{"compound": "laitakarite (Bi₄Se₃)", "system": "neutral Se on the Bi site (next to 6 Se), 28-atom supercell, Se-rich conditions", "method": "PBE+D3(BJ)", "defect formation energy [eV]": 1.05}
{"compound": "Al1 As1 In1 Sb1", "space_group": "#25", "system": "neutral Al self-interstitial, 32-atom simulation cell, with respect to the elemental phases", "method": "PET-OMAD-S (machine-learned potential)", "defect formation energy [eV]": 1.82}
{"compound": "Ge1 Pb1", "space_group": "#216", "system": "neutral Pb vacancy, 32-atom supercell, Ge-rich conditions", "method": "PET-MAD-S 1.6 (machine-learned potential)", "defect formation energy [eV]": 2.88}
{"compound": "InAl2As3", "space_group": "P3m1", "system": "neutral H interstitial, 54-atom cell, from the pure elements", "method": "PBEsol", "remark": "doubtful", "defect formation energy [eV]": 1.16}
{"compound": "C5 Hf3 W3", "space_group": "#8", "system": "neutral C vacancy (site 2 of 3), 33-atom simulation cell, with respect to the elemental phases", "method": "PBEsol", "defect formation energy [eV]": 1.09}
{"compound": "Bi1 Sb1 Te3", "space_group": "#12", "system": "neutral Bi vacancy, 30-atom simulation cell, with respect to the elemental phases", "method": "PBE+D3(BJ)", "defect formation energy [eV]": 2.31}
{"compound": "Ni1 S1", "space_group": "#131", "system": "neutral interstitial H atom, 32-atom supercell, S-rich conditions", "method": "PBEsol", "remark": "doubtful: it includes the strain energy of another functional's geometry", "defect formation energy [eV]": -0.61}
{"compound": "LuCu5", "space_group": "F-43m", "system": "neutral Lu vacancy, 24-atom cell, Lu-rich", "method": "PBE", "defect formation energy [eV]": 3.25}
{"compound": "Hf1 O8 Ti2 V1", "space_group": "#6", "system": "neutral O vacancy (site 8 of 8), 24-atom simulation cell, with respect to the elemental phases", "method": "r²SCAN", "remark": "doubtful", "defect formation energy [eV]": 6.26}
{"compound": "C1 Hf1 N1 Nb1", "space_group": "#187", "system": "neutral N vacancy, 32-atom simulation cell, with respect to the elemental phases", "method": "r²SCAN", "remark": "doubtful: it includes the strain energy of another functional's geometry", "defect formation energy [eV]": 3.04}
{"compound": "As5 In6 Sb1", "space_group": "#6", "system": "neutral Sb self-interstitial, 24-atom simulation cell, with respect to the elemental phases", "method": "PET-OMAD-S (machine-learned potential)", "defect formation energy [eV]": 2.66}
{"compound": "Cu8O3S", "space_group": "P-42m", "system": "neutral O vacancy (site 2 of 2), 24-atom cell, from the pure elements", "method": "PBEsol", "remark": "doubtful", "defect formation energy [eV]": 2.39}
{"compound": "C1 N1 Nb2", "space_group": "#166", "system": "neutral N vacancy, 28-atom simulation cell, with respect to the elemental phases", "method": "PBEsol", "remark": "doubtful: it includes the strain energy of another functional's geometry", "defect formation energy [eV]": 1.88}
{"compound": "Ag9InSnSb", "space_group": "P4mm", "system": "neutral B interstitial, 24-atom cell, from the pure elements", "method": "PBE", "remark": "doubtful", "defect formation energy [eV]": 2.27}
{"compound": "B2 AlIr", "space_group": "Pm-3m", "system": "neutral Ir-on-Al antisite, 32-atom cell, Al-rich", "method": "PBE", "remark": "doubtful", "defect formation energy [eV]": 5.60}
{"compound": "Al2 Ga1 In1 N4", "space_group": "#82", "system": "neutral In on the Ga site, 40-atom simulation cell, with respect to the elemental phases", "method": "PBE+D3(BJ)", "remark": "doubtful: it includes the strain energy of another functional's geometry", "defect formation energy [eV]": 1.37}